Q: What does harmonic transition-state theory on RPBE//rev-vdW-DF2 give for the reaction Cu(hfac)(cod)* → Cu(cyclo[CCH2CH2CHCHCH2CH2CH])(hfac)* + H* on Al-terminated θ-CuAl2(001) precovered with 1.6 hfac per nm² (1.83 nm² cell, cod: 1,5-cyclooctadiene, hfac: hexafluoroacetylacetonate) (remark: the barrier may be far too high, as the path may not begin at the reactant's lowest pose; the surface itself rearranges; the layer rearranges into a higher form than its reference, and a lower one may exist; may be too fast, as any rise to the separated fragments isn't counted)?
A: The log10 of the reactive sticking probability at 300 °C, assuming no blocking by the layer is -30.0.

Q: What does DFT-HSE06 give for a nearest-neighbor Vac$_\text{N}$–Sc$_\text{Al}$ pair in wurtzite AlN (in its lowest form at each charge) (remark: not checked against measurements)?
A: The lowest of the three principal elastic dipole components, charge -1, Fermi level pinned to the VBM (positive = lattice dilation) is 1.1 eV, the median eigenvalue of P$_{ij}$ for q = -1 and E$_F$ = E$_v$ (positive = lattice expansion) is 10.1 eV and the highest principal component of the elastic dipole tensor, P$_{max}$ (charge state -1, Fermi level at the valence band maximum, positive for expansion of the host) is 14.3 eV.

Task: estimate the DFT-PBEsol result for the band of the rock of CH3 bonded to N (the highest in wavenumber of 3 such; one mode per cell) at the reacting site after the step SiMe3(NMe2) → SiMe3* + NMe2* on bare Cu(111) (0.9 nm² cell) (remark: such values missed their lab check in r2SCAN+rVV10; the product may have lower forms).
Answer: harmonic frequency 1163 1/cm

Q: What does DFT-r2SCAN give for V_O near the interfaces of SiO$_2$ on polar-terminated Al$_{0.25}$Ga$_{0.75}$N (1.4 Å into the amorphous SiO2 from interface 2, the N face, (000-1), of Al0.25Ga0.75N against SiO2, at a site bonded to 2 Si) (remark: one site in one model; a metastable level in HSE06; not converged with the cell's size; the same calculation in HSE06 missed its lab check)?
A: The +2/+1 CTL relative to the Al$_{0.25}$Ga$_{0.75}$N VBM is 1.94 eV.